Crystal & Symmetry & Case & Method & Remark & ΔE$_{f}$ [eV/atom] & expt. \\
\hline
Zr4Mn3Rh & P4/mmm & - & PET-OMat-S (machine-learned potential) & - & -0.3 & - \\
In2Se2TeS & C2/m & 2 + 2 superlattice & DFT (PBEsol) & - & -0.3 & - \\
U$_{2}$AsPS$_{2}$ & P4/nmm & 2 + 2 superlattice & DFT (PBEsol) & - & -1.2 & - \\
Ca$_{2}$MoSeO$_{8}$ & I$\bar{4}$ & 1 + 1 superlattice & MS2 & doubtful: it includes the strain energy of another functional's geometry & -2.1 & - \\
Cr2P & Fm-3m & - & DFT (LDA) & doubtful & -0.1 & - \\
BaLi$_{2}$O$_{2}$ & I4$_{1}$/amd & - & DFT (PBEsol) & - & -2.0 & - \\
Cu3Si & Pmmn & - & PET-MAD-S 1.6 (machine-learned potential) & - & -0.1 & Cu3Si (phase not stated): formation enthalpy = -13.6 kJ/mol \\
HfTiFe$_{3}$As$_{2}$ & R3m & 1 + 1 superlattice & DFT (r2SCAN) & - & -0.4 & - \\